{"formula": "amorphous InGaZnO4", "case": "Zn atom (neighbours O at 1.93, 1.93, 1.96 and 2.12 Å; nearest metal Zn at 2.94 Å; 3.39 Å from the defect) at an O vacancy (charge +2; the missing O was bonded to 2 In and 1 Zn; nearest metals Zn at 2.0 Å, In at 2.1 Å, In at 2.3 Å, Zn at 2.7 Å and Zn at 3.1 Å)", "xc": "r2SCAN ΔSCF", "remark": "not checked against measurements; a learned potential made the glass; without the cell's charged background, about 0.2 eV higher per unit of positive charge", "Zn 2p XPS binding energy shift vs. the mean over Zn atoms in the defect-free film [eV]": -0.07}
{"formula": "wurtzite ZnO", "sg": "P63mc", "case": "Ag on Zn's site, charge -1, atom: Zn with 4 O at 1.91 to 1.99 Å, 3.2 Å from the defect", "xc": "PBEsol ΔSCF on r2SCAN geometries", "remark": "such values missed their lab check, which had only other elements", "ΔBE(Zn 2p) vs. defect-free bulk [eV]": -0.52}